EAM (force field) predicts that Ni3PtCo2Fe2 (Pmm2) (-2.4% uniaxial strain along [100], other dimensions held) has a strain energy per atom of 4.433 meV atom⁻¹ and an applied uniaxial stress (σ > 0 for tension) of -5.242 GPa.

PBEsol predicts that AlGa2As3 (Imm2) (+0.8% biaxial strain in the (001) plane) has a strain energy per atom of 0.943 meV atom⁻¹ and a ⟨σ_∥⟩ (tension positive) of 0.864 GPa.